Simulation summary

At the HSE06 on r2SCAN+rVV10 geometries level, Ga<sub>2</sub>SeTe (GaSe structure) bilayer, AbbA BccB, layers ordered Te-Ga-Ga-Se then Se-Ga-Ga-Te going up (stacking order: bottom → top, anions: uppercase) (remark: not checked against measurements) shows an energy of the top of the valence band measured from the vacuum level on the upper side, at 0.07 of the distance from Γ to K of -5.448 eV, a fraction of the VBM probability density in layer 1 from the bottom of 50 %, a fraction of the VBM probability density in layer 2 from the bottom of 50 %, a CBM at Γ vs. vacuum (top surface) of -3.615 eV, a layer-projected weight of the conduction band minimum (CBM) on layer 1 from the bottom of 48 % and a layer-projected weight of the conduction band minimum (CBM) on layer 2 from the bottom of 52 %. At the optB88-vdW//rev-vdW-DF2 level, the reaction H2* → 2 H* on Ru(0001) precovered with 1.3 cymene per nm² (1.59 nm² cell, cymene: p-cymene) (remark: the same calculation in rev-vdW-DF2 missed its lab check on clean surfaces' barriers; any barrier to entering the layer is left out; the top lies below the separated reactants or products) shows a transition-state level on the energy profile, with the gas-phase reactant as zero of -0.37 eV. According to r2SCAN with semicore states, an O atom (bonded to 2 In and 1 Zn at 1.98 to 2.12 Å) in amorphous In-Ga-Zn-O (In:Ga:Zn = 2:1:2) (quenched structure 7, no defects) (remark: such values missed their lab check; a learned potential made the glass) has an electric quadrupole coupling constant C_Q of the O-17 nucleus of 3.42 MHz. According to PBEsol ΔSCF on r2SCAN+rVV10 geometries, a surface Ga atom (bonded to 3 As, and to O of the adsorbate; 0.6 Å below the adsorbate-free surface's top heavy atom) beside intact adsorbed MoO2Cl2 on bare In0.5Ga0.5As(110) (coverage 0.69 per nm²) (remark: its lab check passed, but had no case like this; the alloy is an ordered stand-in) has a Ga 2p3/2 binding energy shift relative to the substrate peak of -0.02 eV. According to TASK on r2SCAN+rVV10 geometries, a shorted capacitor of polar (Pca21) Hf0.5Zr0.5O2 (001) between Ti-ended TiN(111) electrodes (8 cation planes thick, ordered alloy, rock-salt TiN strained to fit the film, abrupt single-domain model, polarization counted from cubic fluorite, with W in place of all the outermost cations and 1 O added for each outermost cation at its top interface, polarized toward the top interface) (remark: not checked against measurements; sensitive to spin) has an E<sub>z</sub> in the film (+z along the out-of-plane polarization) of 7.3 MV/cm. At the r2SCAN+rVV10 level, one H2O molecule in La<sub>2</sub>Si<sub>2</sub>O<sub>7</sub> with an amorphous structure (static geometry at the minimum-energy site of one simulation cell, centre 2.52 Å from the closest atom of the guest-free glass, closest contact H···O = 1.66 Å) (remark: a learned potential made the glass; for the intact gas, which may also react with the glass) shows a Bader charge q<sub>mol</sub> of the molecule of -0.03 e, a maximum intramolecular bond length d<sub>max</sub> of 0.994 Å, a max. atomic displ. (host atoms) of 0.31 Å and a strain energy stored in the glass of 0.30 eV. According to r2SCAN-D4/SMD//B3LYP-D4, aqueous-phase acidic Si–Br hydrolysis with H<sub>3</sub>O⁺ in a Si(SiH<sub>3</sub>)<sub>3</sub>–Br cluster representing silicon after halogen etching (plus 4 explicit H2O, etchant conc. 1 M, proceeding associatively) (remark: this method missed its lab check; in ωB97M-V/SMD it lies below a neighboring minimum, so is no barrier from that side; probably too high, as the hydronium must stay beside the bond) has a Gibbs free energy of TS2 (Si–Br bond cleavage with H transfer) relative to the separated reactants at 25 °C of 40.8 kJ mol⁻¹. According to r2SCAN-D4//ωB97X-D3(BJ), the product complex of the gas-phase ligand exchange Rh(Me-amd)(CO)2 + Al(CH3)3 → Rh(CH3)(CO)2 + Al(Me-amd)(CH3)2 (singlet; Me-amd: N,N'-dimethylacetamidinate) (remark: not checked against measurements) has a H(298 K) − ΣH(free reactants, 298 K) of -155.8 kJ mol⁻¹. At the LC-ωPBE-D3(BJ)/SMD//B3LYP-D4 level, the Al(OH)<sub>2</sub>(H<sub>2</sub>O)-PH<sub>2</sub> + Br<sub>2</sub> reaction in water (Al–P bond oxidation, cluster model of AlP) (3 additional explicit water molecules, 1 M etchant, stepwise oxidation) (remark: this method missed its lab check; the change with temperature is unreliable; rough, as its top isn't a saddle; the metal has fewer neighbors than in many solids, so may react far more easily than its film; the metal may hold too few waters; ωB97M-V's barriers on metals are below measured ones) shows a log10 of the reaction rate per bond in 1/s from the Eyring equation at 80 °C with 1 M etchant of 10.9. At the r2SCAN meta-GGA level, a Zn atom (bonded to 3 O and 1 H; to 4 O without the defect; 1.67 Å from the defect) at an O vacancy with one H 3.4 Å away (charge -1; as H on metal; the missing O was bonded to 1 Ga and 2 Zn; the metals nearest to the vacant site are Zn at 1.6 Å, Zn at 1.7 Å, Zn at 2.1 Å, Zn at 2.2 Å and Zn at 3.3 Å) in amorphous In-Ga-Zn-O (In:Ga:Zn = 1:1:4) (remark: such values missed their lab check; a learned potential made the glass; it may ionize in a larger cell; metals trap two of the electrons, and in HSE06 such forms are almost never as stable as charge +1; includes a lasting rearrangement of the glass) shows a ⁶⁷Zn NQCC (C_Q) of 42.0 MHz and a quadrupole asymmetry parameter η of 0.28. At the HSE06 hybrid DFT level, the N<sub>O</sub> defect in hexagonal La<sub>2</sub>O<sub>3</sub> (total spin moment of 0 μB in the +5 charge state and 1 μB in the +4 charge state) (remark: an unsure charge correction; such barriers missed their lab check, and real ones can be far lower) shows a non-radiative electron-capture barrier by Marcus theory, starting from charge state +5 of 1.27 eV. According to r2SCAN molecular dynamics, the recoil ejection of HfF from the surface of a-HfO<sub>2</sub> carrying 6.7 OH nm⁻², 6.7 nm⁻² of which were then replaced by F (Hf at z<sub>top</sub> − 3.49 Å (z<sub>top</sub> = highest atom), HfF kicked as one unit along the outward normal with its shared ligands, bonded to the surface via 4 Hf-O, 2 Hf-F and 1 F-Hf, A = 1.19 nm², T = 0 K, 25.7 eV recoil, single trajectory, fragment = kicked atoms + ligands that went with them − any that came off) (remark: a learned potential made the glass) has a vertical rise of the escaping fragment at 98.5 fs of 3.52 Å, a vertical rise of the escaping fragment at 118.93 fs of 4.02 Å, a vertical rise of the escaping fragment at 139.96 fs of 4.52 Å, a vertical rise of the escaping fragment at 161.51 fs of 5.02 Å, a vertical rise of the escaping fragment at 185.34 fs of 5.55 Å and a vertical rise of the escaping fragment at 208.08 fs of 6.00 Å. At the PBEsol ΔSCF on r2SCAN+rVV10 geometries level, a C atom (in CH3; bonded to 3 H, and to Si of the surface) of reacted InMe3 (split into C2H7InO (with OH from the slab, with no bond to the surface) and CH3 (on Si)) on silicon (111) surface with one OH bonded to every outermost atom (θ = 0.87 nm⁻²) (remark: not checked against measurements; an idealized termination; other products may be lower) shows a C 1s core-level shift relative to C bonded to 3 H and In in gas-phase InMe3 of -1.05 eV. According to PBEsol on r2SCAN+rVV10 geometries, a Pca2_1 Hf<sub>0.5</sub>Zr<sub>0.5</sub>O<sub>2</sub>(111) ferroelectric capacitor with Ir(111) electrodes under short-circuit boundary conditions (6 cation planes thick, ordered alloy, fcc Ir strained to fit the film, abrupt single-domain model, polarization counted from cubic fluorite, with 1 O removed for each outermost cation at its top interface, polarized toward the top interface) (remark: not checked against measurements) has a Φ<sub>n</sub>(top interface) − Φ<sub>n</sub>(stoichiometric top interface) of -0.82 eV. At the harmonic transition-state theory on r2SCAN+rVV10//rev-vdW-DF2 level, the reaction Sc(N(CH3)2)3* → Sc(N(CH3)2)2* + N(CH3)2* on Al/Sc-terminated Al3Sc(111) precovered with 10.3 Sc per nm² (2.03 nm² cell) (remark: the same calculation in rev-vdW-DF2 missed its lab check on clean surfaces' barriers; may include the slab's own magnetism; may be too fast, as any rise to the separated fragments isn't counted) shows a log₁₀ of the forward rate constant k<sub>f</sub> (s⁻¹) at 200 °C of 5.1, a log₁₀ of the forward rate constant k<sub>f</sub> (s⁻¹) at 300 °C of 6.4, a log₁₀ of the forward rate constant k<sub>f</sub> (s⁻¹) at 400 °C of 7.3 and a log10 of the reactive uptake coefficient per gas-surface collision at T = 300 °C of 0.0. According to PBEsol ΔSCF on HSE06 geometries, an added O atom (bonded to 2 Si at 1.59 to 1.73 Å with an angle of 134°; 1.1 Å into the amorphous SiO2 from the Si0.75Ge0.25/SiO2 interface at the channel's upper face) at a Si dangling bond (backed by one Ge, one O and one Si) with added O (charge -1; 0.3 Å into the amorphous SiO2 from the Si0.75Ge0.25/SiO2 interface at the channel's upper face) in a stack of Si<sub>0.75</sub>Ge<sub>0.25</sub>(001) channel strained to Si with HfO<sub>2</sub>/SiO<sub>2</sub> as gate dielectric (remark: atoms' shifts narrowly missed their lab check; one small model of the interface; the alloy is an ordered stand-in) has an O 1s core-level shift relative to the mean binding energy inside the defect-free amorphous SiO<sub>2</sub> on the channel's upper face of -1.88 eV, an O 1s initial-state shift relative to the mean line in the amorphous SiO<sub>2</sub> atop the channel, without the defect of -1.17 eV and a final-state effect on the O 1s core-level shift relative to the mean O 1s line of pristine amorphous SiO<sub>2</sub> on the channel's upper face of -0.71 eV.